First-principles data

According to r²SCAN+rVV10, orthorhombic MoI2Cl [Amm2] has an E_f of -0.7 eV atom⁻¹.
According to r²SCAN+rVV10, sarcopside-type nickel phosphate has an E_f of -1.9 eV atom⁻¹.
At the r²SCAN level, Cs2Au2ICl5 [Pmm2] shows an E_f of -1.2 eV atom⁻¹.
At the r²SCAN level, hexagonal dichromium phosphide [P-62m] shows an E_f of -0.4 eV atom⁻¹.
According to r²SCAN, monoclinic Sr3NiRu2O9 [C2/c] has an E_f of -2.1 eV atom⁻¹.
According to r²SCAN, tetragonal La2AgNiO5 [P4/mbm] has an E_f of -2.2 eV atom⁻¹.
At the r²SCAN level, tetragonal Ca2CuO2F2 [I4/mmm] shows an E_f of -3.0 eV atom⁻¹.
At the HSE06 level, orthorhombic thulium(III) sulfide [Pnma] shows an E_f of -2.3 eV atom⁻¹.
According to r²SCAN, tetragonal RaMnBiSb [I4/mmm] has an E_f of -0.7 eV atom⁻¹.
According to r²SCAN, tetragonal ScFe2Si2 [I4/mmm] has an E_f of -0.5 eV atom⁻¹.
According to r²SCAN+rVV10, tetragonal BaBi2O4 [P4/mmm] has an E_f of -1.7 eV atom⁻¹.
At the r²SCAN level, hexagonal Fe4BP [P-6] shows an E_f of -0.3 eV atom⁻¹.
At the r²SCAN+rVV10 level, B2 TiZn [Pm-3m] shows an E_f of -0.2 eV atom⁻¹.
According to r²SCAN+rVV10, RbWMo2S3 [P21/m] has an E_f of -0.9 eV atom⁻¹.
According to r²SCAN+U, NaNiMoF6 [P42nm] has an E_f of -2.7 eV atom⁻¹.
According to r²SCAN, orthorhombic InIr3S5 [Pmn2_1] has an E_f of -0.4 eV atom⁻¹.